First-principles data

* AbC BcA-stacked ZrSSe/HfSe₂ heterobilayer with ZrSSe on top, ordered S-Zr-Se from the bottom, site order bottom to top, uppercase = anion, coherently strained layers: optB86b-vdW (remark: not checked against measurements; sensitive to the choice of valence shells) stacking energy relative to AbC AbC 29.64 meV per unit cell, distance from the top atomic plane of the lower layer to the bottom atomic plane of the upper layer 3.132 Å
* H-covered 4H-SiC(0001) with one adatom bound to each topmost Si, etch step (*C)3Si• + Br2(g) → (*C)3SiBr + Br(g) (the dangling bond taking Br from Br2), simulation cell of 0.98 nm²: r2SCAN+rVV10 (remark: on the hexagonally stacked one of this polytype's two terraces; without the halogen atom's spin-orbit coupling) ΔZPE of reaction (isolated reactants to isolated products) 0.02 eV
* platinum dialuminide (PtAl₂) (Fm3̄m, cubic), Zn on the Al site: RPBE on r2SCAN geometries (remark: not checked against measurements) solution energy of Zn relative to bulk Zn and bulk Al 0.76 eV
* hydrogen interstitial (H_i) in a-In-Ga-Zn-O with In:Ga:Zn = 2:2:1, realization no. 2 of the 168-atom cell, electron chemical potential at the CBM, atomic reference ½H₂: HSE06 (relaxed in HSE06) (remark: a learned potential made the glass; not checked against measurements) most-stable-site formation energy (charge -1, only hydridic H counted at -1) 0.16 eV
* gas-phase proton-transfer ligand exchange between ZnCl₂ and (CH₃)₂NNH₂ forming Zn(CH₃N(CH₃)NH)Cl + HCl: CCSD(T)//ωB97X-D3(BJ) ΔH_rxn at 298 K 97.9 kJ/mol
* amorphous HfO₂ layer between (001)-oriented Ti₃AlC electrodes, Ti atom (bonded to 1 C at 2.12 Å, 4 Al at 2.80 to 3.05 Å and 4 Ti at 2.90 to 2.93 Å; 2.1 Å from the defect's centre; 4.1 Å into the electrode from the electrode's outer plane) at a C vacancy (2.0 Å into the electrode from the electrode's outer plane) in a stack: PBEsol ΔSCF on r2SCAN geometries (remark: atoms' shifts narrowly missed their lab check; one small model of the interface; the stack's own moments are left out) Ti 2p3/2 core-electron binding energy (CEBE) from the Fermi level, with one-line calibration to experiment 454.51 eV, Ti 2p BE shift vs. the mean BE inside the defect-free electrode -0.10 eV, ΔE_init(Ti 2p) relative to the mean binding energy inside the electrode of the defect-free cell -0.02 eV, final-state (FS) part of the titanium 2p photoemission shift from the average line inside the electrode before the defect is introduced -0.08 eV
* α-cristobalite SiO₂(101) surface with 4.9 single silanol groups/nm², reaction O-In(acac)2* + H2O → O-In(OH)(acac)* + Hacac (co-reactant's ligand exchange; following O-H* + In(acac)3 → O-In(acac)2* + Hacac; the grafted In is bonded to one O and one OH of the surface), in-plane supercell area of 1.63 nm²: transition-state theory on HSE06-D3(BJ)//r2SCAN+rVV10 (remark: r2SCAN+rVV10 missed its lab check on barriers; a higher saddle may lie on the way; a lower path may exist; the products lie above the transition state) lg(r/s⁻¹) per vacant site for reaction from the gas phase at 100 °C and 1 Torr -0.2, lg(r/s⁻¹) per vacant site for reaction from the gas phase at 200 °C and 1 Torr 0.1, lg(r/s⁻¹) per vacant site for reaction from the gas phase at 300 °C and 1 Torr 0.3, lg(r/s⁻¹) per vacant site for reaction from the gas phase at 400 °C and 1 Torr 0.5, log10 surface reaction rate constant (s⁻¹, from the adsorbed state, 100 °C) 0.5, log10 surface reaction rate constant (s⁻¹, from the adsorbed state, 200 °C) 3.1
* diamond cubic Si (Fd-3m), S on Si's site next to S on Si's site, in its lowest form at each charge: r2SCAN meta-GGA lowest eigenvalue of the elastic dipole tensor in charge state +1, with the Fermi level at the VBM (positive for lattice expansion) -4.5 eV, intermediate principal value of the elastic dipole tensor (positive = expansive) for charge state +1, Fermi level at the VBM -4.5 eV, maximum eigenvalue of the elastic dipole tensor Pij for q = +1 and EF = E_VBM (positive = expansive) 8.7 eV